First-principles data

Crystal & System & Theory & Remark & Ground-state partial charge on Ir from Bader analysis [e] & Final-state partial charge on Ir from Bader analysis, including the charge of the core hole [e] \\
\hline
clean (111) surface of iridium & surface Ir atom (bonded to 9 Ir, and to W of the adsorbate; 0.1 Å above the adsorbate-free surface's top heavy atom) beside the adsorbed product of the step WCl5 → WCl4* + Cl*, surface concentration Γ = 0.98 nm⁻² & r²SCAN on r²SCAN+rVV10 geometries & the product may have lower forms & -0.29 & -0.43 \\